Computed values

- tritin tetroxide (P2<sub>1</sub>/c, monoclinic), +1.5% strain along [001], no Poisson relaxation: r²SCAN+rVV10 theoretical direct band gap 2.328 eV
- rutile-type zinc fluoride: GGA-PBEsol theoretical direct band gap 3.384 eV; vs measured: band gap 7.0 eV
- monoclinic AgCNS: vdW-DF2 theoretical direct band gap 2.610 eV
- Mg<sub>6</sub>S<sub>3</sub>Se<sub>2</sub>Te (R3m, rhombohedral): HSE theoretical direct band gap 2.238 eV
- C<sub>14</sub>H<sub>18</sub>Cu<sub>2</sub>Cl<sub>4</sub>N<sub>2</sub> (C2/m, monoclinic): HISS theoretical direct band gap 1.870 eV
- SrCaAs<sub>4</sub>O<sub>8</sub> (Cm, monoclinic): HSE06+D3(BJ) theoretical direct band gap 4.874 eV, 50th-percentile optical transition energy 9.187 eV
- Mo3S4Se2 (Cm): r²SCAN+rVV10 theoretical direct band gap 1.408 eV
- C<sub>14</sub>H<sub>16</sub>As<sub>2</sub>S<sub>6</sub> (P-1, triclinic), at a pressure of 4 GPa: HSE06+D3(BJ) theoretical direct band gap 1.260 eV
- Ba<sub>4</sub>Zr<sub>3</sub>TiO<sub>12</sub> (P4/mmm, tetragonal), at a pressure of 8 GPa: r²SCAN theoretical direct band gap 2.516 eV
- Al<sub>4</sub>SnGeTe<sub>2</sub> (I-4, tetragonal), under uniaxial strain of +1.2% in the [110] direction: GGA-PBEsol theoretical direct band gap 0.806 eV
- C<sub>2</sub>H<sub>6</sub>Se<sub>6</sub> (P2<sub>1</sub>/c, monoclinic): vdW-DF3-opt2 theoretical direct band gap 0.685 eV
- YIn<sub>5</sub>AlN<sub>7</sub> (R3m, rhombohedral), +2% biaxial strain in (0001), no Poisson relaxation: GW (G₀W₀@PBEsol) theoretical direct band gap 0.909 eV
- selenium trioxide (Cmcm, orthorhombic): HSE06+D3 theoretical direct band gap 4.269 eV
- B<sub>2</sub>AsBi (R3m, rhombohedral), under uniaxial strain of +2% in the [11-20] direction: DFT-LDA (remark: doubtful: the gap is so narrow that the bands may be crossed or inverted) theoretical direct band gap 0.131 eV
- CdMg<sub>4</sub>S<sub>3</sub>Te<sub>2</sub> (Imm2, orthorhombic): r²SCAN theoretical direct band gap 2.049 eV
- C18H12P4 (P-1), at 3 GPa: r²SCAN0 (remark: doubtful) theoretical direct band gap 1.482 eV